DFT results

silicon-rich hydrogenated amorphous silicon nitride (SiN:H) with 13% H (modelled as Si52N56H16), one NH3 molecule, at one cell's bottleneck, in a ring of 8 Si and 7 N atoms, centred 1.47 Å from the nearest atom of the undisturbed glass, closest contact H to H 1.57 Å, at the transition state
functional: r2SCAN+rVV10
remark: the glass is a bond-switching model; for the intact gas, which may also react with the glass; one of the path's saddles is unconfirmed, so the barrier may be too low; a lower path may be missing
net molecular charge (Bader): -0.03 e
maximum intramolecular bond distance: 1.014 angstrom
max. atomic displ. (host atoms): 0.73 angstrom
energy cost of deforming the glass: 1.56 eV

polar orthorhombic (Pca21) Hf0.75Zr0.25O2 with Ca on 6.25% of the cation sites and compensating vacancies on 3.12% of the O sites, stress-free, one quasi-random Hf23Zr7Ca2O62 cell, uniform polarization reversal with oxygen crossing the cation planes, through Pbcm
functional: HSE06 on r2SCAN+rVV10 geometries
remark: not checked against measurements
polarisation switching barrier: 172.6 meV per formula unit

monoclinic hafnium oxide (P21/c), C–Sc complex (CO–ScHf), charge +1, spin 1, on the O site with 3 Hf at a mean 2.08 Å, about C1 symmetry
functional: PBEsol on HSE06 geometries
remark: the ground state is unsure
total carbon spin population: 1.11 electrons
total hafnium spin population: 0.20 electrons
total oxygen spin population: 0.58 electrons
total scandium spin population: 0.11 electrons

layered hexagonal phase of AlN containing lithium at 4.17% and phosphorus at 4.17% of the cation sites, constrained to stay flat, stress-free, one quasi-random Al44Li2P2N48 cell
functional: DFT (LDA)
remark: the same calculation in HSE06 missed its lab check
computed energy band gap (counting any defect levels): 2.49 eV